DFT results

[DFT-PBEsol] SnSiO4 (space group I-4), (100) surface, 5.3 Å film: ionization energy = 7.73 eV
[MACE-MPA-0 (machine-learned potential)] Sr2CaHg3 (space group P-3m1): volume = 31.2 Å³/atom
[r²SCAN+D3(BJ)] rhombohedral bismuth triiodide (space group R-3, rhombohedral), 2D slab, 3 layers: electron affinity = 3.87 eV
[PBE+D3(BJ)] gamma-indium monoselenide, 2D slab, 3 layers: mean electron effective mass = 0.14 m_e